- Hg4Cr2As3I3 (space group Pm), FM ordering: PBEsol ΔE_f 0.03 eV atom⁻¹